Within DFT-HSE06, Clᵢ in 3C-silicon carbide (in the lowest-lying minimum on its diffusion path) (remark: a rival form or path lies close; not checked against measurements) is found to have a P_min (q = +1, E_F at VBM), lowest principal value of the elastic dipole tensor P_ij (P > 0 for expansion) of 10.0 eV, a second-largest principal value of the elastic dipole tensor P_ij at q = +1 with the Fermi level at the valence band edge (positive sign for expansion) of 13.6 eV and a maximum principal elastic dipole, charge +1, E_F − E_VBM = 0 (positive for expansion) of 51.6 eV.

A Si_Hf-Nᵢ pair in monoclinic hafnium oxide (lowest-energy configuration for each charge state) was studied in DFT-r2SCAN (remark: not checked against measurements), where its P_min (q = +1, E_F at VBM), lowest principal value of the elastic dipole tensor P_ij (P > 0 for expansion) equals -1.7 eV, its second-largest principal value of the elastic dipole tensor P_ij at q = +1 with the Fermi level at the valence band edge (positive sign for expansion) equals 5.8 eV and its maximum principal elastic dipole, charge +1, E_F − E_VBM = 0 (positive for expansion) equals 9.8 eV.